Within r2SCAN, LaRuVSi2 [I-4m2] is found to have a total magnetic moment per atom of 0.17 Bohr magnetons per atom.

TaWMo3 [Cm] (-1.2% biaxial strain parallel to (001)) was studied in r2SCAN, where its cell volume per atom equals 16.0 A^3/atom.

Within PET-OMat-S (machine-learned potential), NpPSe [P4/nmm] (remark: without LO-TO splitting) is found to have a top zone-centre optical mode of 312 cm-1.

Within PBEsol, VCo6Ge [P4/mmm] (-0.5% biaxial strain parallel to (001)) is found to have a total magnetic moment per atom of 0.57 Bohr magnetons per atom.

Fe4IrRhSi2 [P-4m2] was studied in r2SCAN, where its heat of formation equals -0.39 eV per atom.

Within r2SCAN, BClBrI [P21/m] (remark: doubtful: it includes the strain energy of another functional's geometry) is found to have a heat of formation of -0.70 eV per atom.

Within rVV10, C5FeO5 [C2/c] (-2.4% biaxial strain in the (100) plane) is found to have an elastic strain energy of 1.334 meV per atom and a mean in-plane stress σ_∥ (positive = tensile) of -0.627 GPa.

Mn5Fe3 [Cmmm] was studied in LDA, where its density of states N(E) averaged over approximately E_F ± 0.2 eV equals 1.491 states/eV per atom and its largest atomic spin magnetic moment equals 0.000 Bohr magnetons.

LuNi2 [Fd-3m] (at the lattice parameters of ScNi2) was studied in r2SCAN+rVV10, where its total magnetic moment per atom equals 0.00 Bohr magnetons per atom.

Within r2SCAN+D3(BJ), Sn2S3Se [P3m1] (+1% biaxial strain in the (0001) plane) is found to have a hole effective mass m_h* harmonically averaged over directions of 0.545 m_e, an elastic strain energy of 2.094 meV per atom and a mean in-plane stress σ_∥ (positive = tensile) of 1.463 GPa.

Within PBEsol, MgZrRhIn [F-43m] is found to have a cell volume per atom of 17.6 A^3/atom.

In5GaAlN7 [R3m] (ε_[0001] = -0.5%, uniaxial) was studied in PET-MAD-S 1.6 (machine-learned potential), where its elastic strain energy equals 0.341 meV per atom and its tension-positive uniaxial stress equals -1.902 GPa.

Within OFR2, InAl3NSb3 [R3m] is found to have a density of states N(E) averaged over approximately E_F ± 0.2 eV of 0.114 states/eV per atom.

Within HSE06, TiNb6Ga [Amm2] (remark: doubtful: it includes the strain energy of another functional's geometry) is found to have a heat of formation of -0.11 eV per atom.

Within HSE06, Ga2Si2S7 [C2/m] is found to have a calculated band gap E_g of 2.09 eV.

Within r2SCAN+rVV10, BaGe4O9 [P321] (+1.6% biaxial strain in the (11-20) plane) is found to have a calculated minimum direct energy gap of 3.951 eV.

Within HSE06, Sc6Zn6SnPb2 [C2/m] (remark: doubtful: it includes the strain energy of another functional's geometry) is found to have a heat of formation of -0.41 eV per atom.

Within r2SCAN, PbSnO3 [P4/mbm] is found to have an E_onset (α = 10 μm⁻¹) of 3.771 eV, a reflectance at 589 nm of 17.92 %, a refractive index at 589 nm of 2.468, an extinction coefficient κ (λ = 589 nm) of 0.000, a refractive index at 193 nm of 2.411 and an extinction coefficient κ (λ = 193 nm) of 1.279.

Within optPBE-vdW, MgSn3PbSe5 [Cm] (+0.5% uniaxial strain along [001]) is found to have a cell volume per atom of 27.7 A^3/atom.

Within RPA@r2SCAN, Nb2Co [I4/mcm] is found to have a heat of formation of -0.13 eV per atom.

Within r2SCAN, AgSnTlS3 [Cmcm] (+0.8% biaxial strain parallel to (001)) is found to have an optical transition energy (median) of 3.632 eV, an elastic strain energy of 0.441 meV per atom and a mean in-plane stress σ_∥ (positive = tensile) of 0.427 GPa.

GaB2NSb2 [P3m1] was studied in SevenNet-0 (machine-learned potential) (remark: without LO-TO splitting), where its top zone-centre optical mode equals 922 cm-1.

RbCuC2 [P4/mmm] was studied in PET-MAD-S 1.6+D3(BJ) (machine-learned potential), where its bulk modulus equals 34 GPa.

Cu4AlInS6 [Cm] (-2% uniaxial strain along [001]) was studied in LDA, where its density of states N(E) averaged over approximately E_F ± 0.4 eV equals 0.498 states/eV per atom.